Computed values

[r2SCAN+D3(BJ)] AgVF6 (P4_2/mcm), Vac_V×, supercell of 32 atoms: theoretical width of the largest electronic gap close to EF = 0.269 eV, theoretical gap between the highest occupied and lowest unoccupied levels = 0.000 eV
[HSE] As2S2Se, P substituting for As (site 2 of 2) in a sheet, 1 in 8: theoretical width of the largest electronic gap close to EF = 2.906 eV, theoretical gap between the highest occupied and lowest unoccupied levels = 2.906 eV
[HSE] ZnAs2 (P2_1/c), Mn_Zn (site 1 of 2), 1 out of 8: theoretical width of the largest electronic gap close to EF = 0.636 eV, theoretical gap between the highest occupied and lowest unoccupied levels = 0.636 eV, net spin magnetisation per cell = 5 μB, maximum spin magnetic moment on a single atom = 4.350 μB; vs lab value: undoped ZnAs2 (P21/c): band gap 0.9 eV (298 K)
[SCAN+rVV10] Y2Te3 (Fddd), Zr_Y (site 1 of 2), 1 out of 16: theoretical width of the largest electronic gap close to EF = 0.792 eV, theoretical gap between the highest occupied and lowest unoccupied levels = 0.000 eV
[r²SCAN] Bi2S3O12 (C2/c), Br_O (site 1 of 6), 1 out of 24: theoretical width of the largest electronic gap close to EF = 1.893 eV, theoretical gap between the highest occupied and lowest unoccupied levels = 1.167 eV
[HSE] Na2ThF6 (P321), S substituting for F (3-fold site), 1 in 18: theoretical width of the largest electronic gap close to EF = 3.837 eV, theoretical gap between the highest occupied and lowest unoccupied levels = 2.129 eV, net spin magnetisation per cell = 1 μB, maximum spin magnetic moment on a single atom = 0.742 μB
[HSE] SnGe2Te3 (Cm), C substituting for Ge (site 4 of 4), 1 in 12: theoretical width of the largest electronic gap close to EF = 0.384 eV, theoretical gap between the highest occupied and lowest unoccupied levels = 0.384 eV
[mTASK] NaMgIrH6 (F-43m), Na_Mg×, supercell of 36 atoms: theoretical width of the largest electronic gap close to EF = 4.928 eV, theoretical gap between the highest occupied and lowest unoccupied levels = 0.000 eV